DFT-HSE06 run on monoclinic hafnium oxide in P2_1/c, monoclinic, V_O–V_Hf center, charge -3, spin 1/2, on the O site with 3 Hf at a mean 2.08 Å, about C1 symmetry, nucleus: O with 4 Hf at 2.12 to 2.26 Å, 4.88 Å from the atom with the most spin finished: ¹⁷O principal hyperfine coupling constant (smallest in magnitude) = -6.61 MHz, ¹⁷O A-tensor eigenvalue of intermediate magnitude = -6.80 MHz, principal component of A(¹⁷O) with the largest absolute value = -10.1 MHz, core-polarisation term of the isotropic ¹⁷O HFCC = 0.55 MHz
DFT-r2SCAN run on a-InGaZnO4 (cooling rate 270 K/ps), Ga atom (bonded to 4 O at 1.79 to 1.89 Å), undefected host, quenched structure no. 7 (remark: such values missed their lab check; a learned potential made the glass) finished: ⁷¹Ga quadrupolar coupling constant C_Q = -20.1 MHz, quadrupolar asymmetry parameter ηQ = 0.44
LAK on r2SCAN geometries run on amorphous phase of In-Ga-Zn-O with 2:3:1 cation stoichiometry, Ga atom (bonded to 4 O at 1.78 to 1.92 Å), undefected host, quenched structure no. 1 (remark: such values missed their lab check; a learned potential made the glass) finished: ⁷¹Ga quadrupolar coupling constant C_Q = 22.3 MHz
transition-state theory on r2SCAN+rVV10 run on clean Cu(111) surface, reaction HfCp(NMe2)3 → C11H22HfN3* + H* (by C-H scission; HfCp(NMe2)3 = (cyclopentadienyl)tris(dimethylamido)hafnium) at a full inhibitor layer of 1,3-dimethylimidazol-2-ylidene (bound by IMe → C5H7N2* + ½ H2; 3.4 per nm²), less one molecule per cell,, A = 1.48 nm², P = 10 Pa (remark: not checked against measurements; a higher saddle may lie on the way; an unconfirmed saddle; the inhibitors move aside, over an unknown barrier; with estimated vibrations) finished: Arrhenius activation energy of the reaction from the adsorbed state at 250 °C = 1.49 eV, log10 of the frequency factor for reaction of the adsorbed molecule in s⁻¹ at 250 °C = 12.7, log10 of the forward rate constant from the adsorbed state (s⁻¹) at 250 °C = -1.6, log10 of the reaction probability at 250 °C = -12.3
ωB97M-V//r2SCAN+rVV10 run on otherwise H-terminated Si(110), reaction SiH2CH3* → SiH* + CH4(g) (elimination from an adsorbed fragment; the group's CH3 leaves with one of its own H atoms) at two bonded surface atoms (Ge-SiH2CH3 and Ge-H), A = 1.25 nm² per surface cell (remark: not checked against measurements) finished: activation barrier relative to the start of the reaction pathway = 2.95 eV, ΔE‡_rev (adsorbed products) = 1.14 eV
DD-r2SCAN run on α-alumina in R-3c, rhombohedral, point defect Pd_Al, spin magnetic moments of 1 and 2 μB in charge states 0 and -1, respectively (remark: from an extrapolated curve; such barriers missed their lab check, and real ones can be far lower) finished: Eb,p (classical, CC diagram, q = -1 before capture) = 1.53 eV
r2SCAN-D4/SMD//B3LYP-D4 with no outer waters run on aqueous conversion of [In(C6H8N3O2)(H2O)3]²⁺ (octahedral, singlet, ligand bound by 1 amine N, 1 carboxyl O and 1 ring N, protonated at ring N) to [In(C6H10N3O2)(OH)2(H2O)3]²⁺ (octahedral, singlet, ligand bound by 1 carboxyl O, protonated at amine N and ring N ×2), balanced by liquid water; ligand, in any protonation state: L-histidinate (remark: not checked against measurements) finished: standard free energy change ΔG° at 25 °C = 9.3 kJ mol⁻¹
transition-state theory on rev-vdW-DF2//r2SCAN+rVV10 run on clean Ru(0001) surface, bis(ethylcyclopentadienyl)ruthenium adsorbed on a full inhibitor layer of benzaldehyde (bound by benzaldehyde → C7H5O* + ½ H2; 2.5 per nm²), A = 1.57 nm², P = 10 Pa (remark: not checked against measurements; with estimated vibrations) finished: lg θeq for molecular adsorption at 250 °C, with no reactions considered = -6.6
ωB97X-D3(BJ) run on gaseous W(C6H6)(CO)3, name: (benzene)tricarbonyltungsten finished: energy of zero-point vibrations = 3.501 eV
r2SCAN-D4//ωB97X-D3(BJ) run on the gas-phase dissociation MoO2EtCl → MoO2Et + Cl (remark: not checked against measurements) finished: 0 K bond dissociation energy = 4.41 eV
LAK on r2SCAN geometries run on amorphous In-Ga oxide (In:Ga = 1:2), In atom (neighbours O at 2.11, 2.14 and 2.37 Å; nearest metal In at 3.15 Å; 2.69 Å from the defect) with the most spin in its sphere at an O vacancy holding one H (charge 0; as H on metal; the missing O was bonded to 2 In and 1 Ga; nearest metals Ga at 1.6 Å, In at 2.2 Å, In at 2.7 Å, Ga at 3.1 Å and Ga at 3.4 Å) (remark: a learned potential made the glass; this form is never the stable one in HSE06) finished: s-orbital spin population in the atom's PAW sphere = 0.281 electrons, p component of the local spin magnetization in the PAW sphere = 0.055 electrons, d spin density integrated over the atom's PAW sphere = -0.010 electrons
DFT-r2SCAN run on In-doped layered hexagonal GaN (33.3% of cation sites, layers held flat), in-plane lattice fixed to that of wurtzite (0001) at 0% biaxial strain, one Ga32In16N48 special quasirandom structure (remark: the same calculation in HSE06 missed its lab check) finished: computed band gap (counting any defect levels) = 1.6 eV
DD-PBE0 on r2SCAN geometries run on an extra Al atom in amorphous SiO2 of ordinary density, built by bond switching, charge +1, Fermi level at mid-gap, mean over cells' lowest sites (remark: not checked against measurements; the glass is a bond-switching model) finished: insertion energy relative to an isolated Al atom = -2.85 eV
HSE06 on r2SCAN geometries run on amorphous phase of In-Ga-Zn-O with 1:3:2 cation stoichiometry, Ga atom (bonded to 4 O; 3.50 Å from the defect) at an O vacancy holding one H (charge +1; as H on metal; the missing O was bonded to 3 Ga; nearest metals Ga at 1.7 Å, Ga at 2.0 Å, Ga at 2.2 Å, Ga at 3.5 Å and Ga at 3.5 Å) (remark: such values missed their lab check; a learned potential made the glass; the sign means little, as η is near 1) finished: ⁷¹Ga quadrupolar coupling constant C_Q = 19.4 MHz
harmonic transition-state theory on RPBE//rev-vdW-DF2 run on the reaction SiH2I* → SiHI* + H* on Co/Si-terminated CoSi(100) (remark: a bond is so stretched that an adsorbate may be little more than its pieces) finished: log10 of the reverse rate coefficient in s⁻¹ per surface site at 300 °C, for unit coverages of the reacting species = 12.4
DFT-r2SCAN run on platinum in Fm-3m, cubic, H–vacancy complex, equilibrated vacancies, P_H2 = 1 bar, provided no compound phase forms (remark: not checked against measurements; run without spin, though r2SCAN would give the crystal moments) finished: log₁₀ ceq (dissolved H atoms per host atom, T = 100 °C) = -10.1, log₁₀ ceq (dissolved H atoms per host atom, T = 400 °C) = -6.7, log₁₀ ceq (dissolved H atoms per host atom, T = 800 °C) = -5.1
DFT-HSE06 run on cubic diamond (carbon), point defect Cl_C, charge -2, spin 1/2, about Cs symmetry, nucleus: C with 4 C at 1.53 to 1.59 Å, 4.56 Å from the atom with the most spin finished: A_iso(¹³C) = 25.1 MHz, anisotropic ¹³C HFC A_aniso (A∥ = A_iso + 2A_aniso) = 0.46 MHz, ∫(ρ↑ − ρ↓) dV over the atom's Voronoi cell = 0.011 electrons, s-orbital spin population in the atom's PAW sphere = 0.003 electrons, integrated p spin density inside the atomic PAW sphere = 0.001 electrons
DFT-HSE06 run on beta-Si3N4 in P63/m, P on Si's site, net spin 0 μB at charge +1 and 1 μB at charge 0 (remark: one charge is never the lowest (negative U); from an extrapolated curve; such values missed their lab check) finished: E_rel (q = 0, from the q = +1 geometry) = 1.18 eV, Huang–Rhys factor S for relaxation in charge state 0 from the geometry of charge state +1 = 19
DD-r2SCAN + one-dimensional multiphonon theory with HSE06 coupling run on α-quartz SiO2 in P3221, As on Si's site next to interstitial H, net spin 0 μB at charge +2 and 1 μB at charge +1 (remark: it has rearranged away from the named sites; one charge is never the lowest (negative U); the pair isn't bound at some charges; one vibration describes it poorly; other routes probably dominate; depends on where the coupling is taken; such values missed their lab check badly, and real capture can be far faster) finished: electron capture cross-section σn at room temperature via direct multiphonon emission, defect charge q = +2 before capture = 6.5e-22 cm²
PBE0-D3(BJ) on r2SCAN+rVV10 geometries run on amorphous SiN:H containing 20 at.% hydrogen (modeled as Si44N62H26), reaction Si-N + NH3 → Si-NH2 + H-N of one molecule with one Si-N bond, attack on Si bonded to 4 N, cleaving one typical 1.75 Å bond to N that links 3 Si, at 116° and 125° to that bond (remark: the same calculation in r2SCAN+rVV10 missed its lab check on reaction energies; the glass is a bond-switching model; the attacked bond doesn't fully break) finished: energy of the product minus that of the free molecule plus the empty glass = 1.85 eV
r2SCAN+rVV10 run on Zn,O-codoped wurtzite AlN with 4.17% of the cation sites occupied by Zn and 4.17% of the anion sites by O, cell and ions relaxed to zero stress, single Al46Zn2N46O2 SQS cell finished: effective coordination number around O = 3.4, mean bond length around O = 1.898 Å
r2SCAN on r2SCAN+rVV10 geometries run on Mg in place of Al paired with Hf in place of Al at the 180° domain wall on (10-10) in wurtzite AlN, the zigzag inversion boundary IDB*, charge 0, defect at (0.333, 0.667, 0) and (-0.333, 0.333, -0.5) of the non-polar parent's cell, one defect per 93 Å² of wall (remark: not checked against measurements) finished: domain-wall binding energy of the defect (positive = bound) = 0.048 eV, magnitude of the energy change of the defect from one domain to the other = 0.071 eV
HISS run on O dangling bond (backed by one Al) near the interface of amorphous Al2O3 on monolayer WSe2, 1.2 Å into the amorphous Al2O3 from interface 2, Fermi level at the VBM of monolayer WSe2, against H2 molecules (remark: one site in one model; not checked against measurements) finished: E_form(q = 0) with respect to the H-passivated site = 2.92 eV
DFT-r2SCAN run on HfZrO4 in Pc, C on O's site next to C on O's site, polar orthorhombic phase, Hf and Zr in alternate (001) planes, charge 0, at a 4-fold site of O, C1 symmetry, local vibrational mode: the only one, mainly a stretch of C-C (remark: its lab check passed, but had no case like this) finished: Δω_harm (¹²C→¹³C at both defect C atoms) = -55.1 cm^-1
r2SCAN+rVV10 run on a-MoO3 surface (4.1 OH nm⁻²) representing the native oxide of molybdenum, HfCl4 adsorbed on a full inhibitor layer of butanethiol (bound by BuSH + OH* → C4H9S* + H2O; 4.1 per nm²), A = 1.46 nm² per cell (remark: not checked against measurements; includes a rearrangement of the surface; one patch of a glass that a learned potential made) finished: adsorption energy of the intact molecule, negative when bound = -0.56 eV
RPBE//rev-vdW-DF2 run on step in which adsorbed AlH(CH3)2 and adsorbed RuCl4 react to give adsorbed AlH(CH3)2Cl and adsorbed RuCl3 on Al-terminated RuAl(100) finished: ETS − EIS, with the reactants adsorbed separately as the initial state = 0.71 eV
CCSD(T)//ωB97X-D3(BJ) run on gas-phase electron-impact dissociative ionization e + NbI3 → NbI2⁺ + I + 2e (remark: not checked against measurements; includes a large, rough spin-orbit shift) finished: thermochemical threshold at 0 K = 10.55 eV
DFT-r2SCAN run on regular In–O bond near the interface between amorphous InGaZn4O7 and amorphous HfO2 on top of it, 0.7 Å into the amorphous InGaZn4O7 from interface 2, total charge 0, reaction: among the atoms of In-O + HF, a step that breaks Ga-F, Zn-O, Zn-O, Zn-O, O-Hf, Hf-O, Hf-O and O-H and forms Zn-F, Zn-O, Zn-O, O-Hf, O-Hf, Hf-O, Hf-O and O-H (remark: one path at one site in one model; a more direct path may be much lower; an end point may not be fully relaxed; may include a change elsewhere in the stack; more than one step, with one saddle converged; not checked against measurements) finished: energy at the top of the minimum-energy path relative to the unreacted neutral site and isolated HF = 0.10 eV
HSE06 on r2SCAN geometries run on amorphous Ga-Zn oxide (Ga:Zn = 2:1), Ga atom (neighbours O at 1.84, 1.85, 1.85 and 1.90 Å; nearest metal Ga at 3.03 Å; 4.43 Å from the defect) at an O vacancy (charge +1; the missing O was bonded to 3 Ga; nearest metals Ga at 1.5 Å, Ga at 2.0 Å, Ga at 2.9 Å, Zn at 3.4 Å and Ga at 3.5 Å) (remark: not checked against measurements; a learned potential made the glass; this method's Ga and In couplings were 30 to 70% too small in two measured radicals; the isotropic part lacks core polarization; this form is never the stable one in HSE06) finished: ⁶⁹Ga isotropic HFC constant = 42.3 MHz, principal value of A(⁶⁹Ga) with the smallest magnitude = 38.9 MHz, intermediate-magnitude ⁶⁹Ga A-tensor principal component = 39.4 MHz, gallium-69 principal hyperfine parameter A of largest magnitude = 48.7 MHz
r2SCAN on r2SCAN+rVV10 geometries run on organosilicate glass (SiCOH) with CH3/Si = 2/3 (Si27C18O45H54 model), reaction Si-O + H2O → Si-OH + H-O of one molecule with one Si-O bond, single reaction site picked for a low TS: breaking bond 1.63 Å, first shell of attacked Si 4 O, first shell of leaving O 2 Si, angle at leaving atom 126° (remark: the same calculation in r2SCAN+rVV10 missed its lab check on reaction energies; the glass is a bond-switching model) finished: energy of the product minus that of the free molecule plus the empty glass = -0.23 eV
DFT-r2SCAN run on amorphous phase of In-Ga-Zn-O with 5:1:3 cation stoichiometry, Ga atom (bonded to 4 O; 3.91 Å from the defect) at interstitial H (charge -1; as H on metal; nearest metals Zn at 1.7 Å, Zn at 1.8 Å, Zn at 1.9 Å, In at 3.3 Å and In at 3.3 Å) (remark: not checked against measurements; a learned potential made the glass; usually not the lowest form at this charge; without the cell's charged background, about 0.2 eV higher per unit of positive charge; with the core hole its sign may differ) finished: Ga 1s binding energy shift in the initial-state approximation, relative to the Ga mean in the pristine film = -0.14 eV, initial-state Ga 1s core-level binding energy shift relative to the same atom in the defect-free structure = -0.08 eV
scalar-relativistic Hartree-Fock run on isolated neutral P–Y atom pair, for the lowest-energy unrestricted determinant found (remark: unlike r2SCAN's) finished: excess of α over β electrons at an interatomic distance of 1.8 Å = 2